PBE run on BaPbSn2O6 in Pm, using the BaPbTi2O6 cell parameters finished: orientationally averaged effective hole mass (harmonic average) = 1.270 mₑ
LDA run on Ca3BN3 in P4/mmm, +0.75% uniaxial strain parallel to [100] (remark: doubtful) finished: orientationally averaged effective hole mass (harmonic average) = 0.604 mₑ
r2SCAN run on GeBi2Te4 in R-3m finished: orientationally averaged effective hole mass (harmonic average) = 0.091 mₑ
PBEsol run on In2VPO8 in Amm2, +3.6% equibiaxial strain in (001), other strain components zero (remark: doubtful) finished: orientationally averaged effective hole mass (harmonic average) = 2.530 mₑ
r2SCAN+D4 run on demicheleite-(Br) (bismuth sulfide bromide) in Pnma, under biaxial strain of -1% in the (010) plane finished: orientationally averaged effective hole mass (harmonic average) = 1.024 mₑ
PBEsol run on gallium(II) selenide, atomically thin sheet (remark: doubtful) finished: orientationally averaged effective hole mass (harmonic average) = 3.196 mₑ
PBEsol run on Sc4InBAs6 in P3m1 finished: orientationally averaged effective hole mass (harmonic average) = 0.394 mₑ
PBEsol run on rhombohedral potassium niobium oxide, under biaxial strain of +2% in the (0001) plane finished: orientationally averaged effective hole mass (harmonic average) = 1.574 mₑ, ΔE vs. the undeformed cell = 9.277 meV atom⁻¹, mean in-plane normal stress in the tension-positive convention = 5.561 GPa
PBE run on Pb2HfSnO6 in Pmm2 (remark: doubtful) finished: orientationally averaged effective hole mass (harmonic average) = 0.685 mₑ
PBE run on CdZn4Se5 in R3m finished: orientationally averaged effective hole mass (harmonic average) = 0.302 mₑ
PBE run on GaAlS3 in Pmn21 finished: orientationally averaged effective hole mass (harmonic average) = 1.248 mₑ
PBE run on Ba2SrTi3O9 in Cmmm, under 5 GPa (remark: doubtful) finished: orientationally averaged effective hole mass (harmonic average) = 1.112 mₑ
SCAN run on SnSi2O6 in C2, under biaxial strain of +2.4% in the (100) plane (remark: doubtful) finished: orientationally averaged effective hole mass (harmonic average) = 3.399 mₑ
PBEsol run on In2GeSiO7 in Cm, -3% uniaxial strain parallel to [100] (remark: doubtful) finished: orientationally averaged effective hole mass (harmonic average) = 1.991 mₑ, ΔE vs. the undeformed cell = 3.808 meV atom⁻¹
RPBE run on TiSiC2 in P3m1 (remark: doubtful) finished: orientationally averaged effective hole mass (harmonic average) = 3.026 mₑ
rev-vdW-DF2 run on tungsten dioxydichloride in Pmc21, -1% uniaxial strain parallel to [100] (remark: doubtful) finished: orientationally averaged effective hole mass (harmonic average) = 1.694 mₑ